Calculated properties

Sc3Pd2Ag3 (P-62m) was studied in r2SCAN, where its D(E_F) equals 0.74 per eV per atom.

Within r2SCAN, Sr3Al4 (Immm) is found to have a D(E_F) of 0.56 per eV per atom.

Within r2SCAN, La8RuCu2 (C2/m) is found to have a D(E_F) of 0.98 per eV per atom.

nickel monoboride (Pnma) was studied in r2SCAN, where its D(E_F) equals 0.36 per eV per atom.

Within r2SCAN, Sr8PtAu2 (C2/m) is found to have a D(E_F) of 0.67 per eV per atom.

PtAu2Bi6 (P-31m) was studied in r²SCAN+rVV10, where its D(E_F) equals 0.45 per eV per atom.

Sc3PtAl3Ge2 (P-62m) was studied in r2SCAN, where its D(E_F) equals 0.44 per eV per atom.

MnAu2Zn6 (C2/m) was studied in r2SCAN, where its D(E_F) equals 0.30 per eV per atom.

Within r2SCAN, RhCu2Au (P4/mmm) is found to have a D(E_F) of 0.79 per eV per atom.

Within r2SCAN, barium rhodate (R-3m) is found to have a D(E_F) of 0.26 per eV per atom.

Within r2SCAN, Mg2TiZn6 (P6/mmm) is found to have a D(E_F) of 0.32 per eV per atom.

Within r2SCAN, Er5Co4Si14 (P2_1/c) is found to have a D(E_F) of 0.29 per eV per atom.

TiNb6Rh (Cmmm) was studied in r2SCAN, where its D(E_F) equals 1.03 per eV per atom.

Within r2SCAN, BaNiCuGa (R3m) is found to have a D(E_F) of 0.71 per eV per atom.

Within r2SCAN, W2MoMn3B4 (Amm2) is found to have a D(E_F) of 0.30 per eV per atom.

ScHf4Ti (C2) was studied in r2SCAN, where its D(E_F) equals 0.64 per eV per atom.

Within r2SCAN, SrAu5In2 (Immm) is found to have a D(E_F) of 0.30 per eV per atom.

Ag2ScSn3Se6 (C2/m) was studied in r2SCAN, where its D(E_F) equals 0.22 per eV per atom.

Ni3IrCu2 (Fddd) was studied in r2SCAN, where its D(E_F) equals 0.86 per eV per atom.

Ca2Pd2Zn (C2/c) was studied in r2SCAN, where its D(E_F) equals 0.42 per eV per atom.

Within r2SCAN, LaMg3Pd (P2_1/m) is found to have a D(E_F) of 0.46 per eV per atom.

Lu2Zn17 (R-3m) was studied in r2SCAN, where its D(E_F) equals 0.21 per eV per atom.

Within r²SCAN+rVV10, Ba2ScSb2 (Ibam) is found to have a D(E_F) of 0.29 per eV per atom.

SrAg2BSe4 (I222) was studied in r2SCAN, where its D(E_F) equals 0.36 per eV per atom.